Computed values

Crystal & Method & Remark & Result \\
\hline
TiS on 6H-SiC(000-1) & r2SCAN with HSE06 band edges & this method failed its lab check & electron barrier 0.59 eV; hole barrier 2.32 eV \\
interface between Ag(111) and CaWO4(112) & r2SCAN+rVV10 & - & spacing 1.83 Å \\
rhombohedral InSe(0001) on top of Pb3O4(110) & r2SCAN+rVV10 & - & work of separation 0.25 J/m²; shortest distance across 3.14 Å; interface dipole 0.07 eV \\
Hf2Au/ZnSe(110) & r2SCAN with HSE06 band edges & this method failed its lab check & electron barrier 0.40 eV; hole barrier 1.89 eV \\
largely disordered Ba3Nb/HfO2 gate stack, with 4.5 O/nm² at the interface & r2SCAN meta-GGA & a learned potential made the glass & work function of the parted electrode 2.651 eV \\
PbTiO3/AgTaO3 interface on a (001) AgTaO3 substrate & a dielectric-dependent hybrid with spin–orbit coupling & this method failed a lab check: barrier for electrons & electron barrier from the first layer into the second 0.318 eV \\
P6422 TaSi2(10-11) on P-6m2 WC(10-10) & r2SCAN+rVV10 & - & work of separation 4.09 J/m²; shortest distance across 1.89 Å; contact potential -0.84 eV \\
Ta2N(0001) on top of InSb(111)A & r2SCAN+rVV10 & - & shortest distance across 2.75 Å \\